rhombohedral HfSeH2 (space group R-3m) / r2SCAN+D3(BJ) / harmonic average of the effective mass of holes over crystal directions 0.584 m₀
KBeP (space group P-6m2) / DFT (PBEsol) (remark: doubtful) / harmonic average of the effective mass of holes over crystal directions 0.448 m₀
BeCdGe2As4 (space group I-4) / DFT-LDA / harmonic average of the effective mass of holes over crystal directions 0.091 m₀
orthorhombic Ca2PN3 (space group Cmc2_1) / DFT (PBEsol) / harmonic average of the effective mass of holes over crystal directions 1.650 m₀ / Voigt–Reuss–Hill shear modulus 56.37 GPa / Hill Young's modulus EH 147.1 GPa / Poisson's ratio (Voigt–Reuss–Hill average) 0.304 / polycrystalline longitudinal sound velocity 8.034 km s⁻¹
monoclinic K2LiAgThO4 (space group Cm) / DFT-LDA (remark: doubtful) / harmonic average of the effective mass of holes over crystal directions 3.857 m₀
monoclinic Pb3CdSn2S6 (space group C2/m) / DFT (PBEsol) (remark: doubtful: the gap is so narrow that the bands may be inverted) / harmonic average of the effective mass of holes over crystal directions 0.175 m₀
triclinic BiSb3P4S4 (space group P1) / optB88-vdW / harmonic average of the effective mass of holes over crystal directions 0.415 m₀
cubic Be4SO3 (space group P-43m) / r2SCAN+D4 (remark: doubtful) / harmonic average of the effective mass of holes over crystal directions 0.689 m₀
Be4MgSe4Te (space group Imm2) / DFT-LDA / harmonic average of the effective mass of holes over crystal directions 0.476 m₀
monoclinic Pb4Sn2SeSTe4 (space group Cm) / DFT-LDA (remark: doubtful: the gap is so narrow that the bands may be inverted) / harmonic average of the effective mass of holes over crystal directions 0.073 m₀
monoclinic ZnSiGeO5 (space group C2/c) / AM05+U (remark: doubtful) / harmonic average of the effective mass of holes over crystal directions 2.494 m₀
orthorhombic SiGeS2Se2 (space group Imma) / SOGGA (remark: doubtful) / harmonic average of the effective mass of holes over crystal directions 1.065 m₀
rhombohedral PbZnSe2 (space group R3m) / MS-PBEl / harmonic average of the effective mass of holes over crystal directions 0.662 m₀
tetragonal Mg2BeHgTe4 (space group P-42m) / HSE06 hybrid DFT / harmonic average of the effective mass of holes over crystal directions 0.319 m₀ / Voigt–Reuss–Hill shear modulus 18.25 GPa / Hill Young's modulus EH 47.93 GPa / highest phonon frequency at q = 0 for the cell used in the calculation 410.3 cm-1 / ΔH_mix relative to Be3HgTe4 (P-43m) and Mg3HgTe4 (P-43m) 13.89 meV atom⁻¹ / Poisson's ratio (Voigt–Reuss–Hill average) 0.313
tetragonal KInF2Cl2 (space group P4/mmm) / TM / harmonic average of the effective mass of holes over crystal directions 0.856 m₀ / median energy of optical transitions 9.911 eV
monoclinic RbNa2SbSeS3 (space group Cm) / r2SCAN meta-GGA / harmonic average of the effective mass of holes over crystal directions 1.796 m₀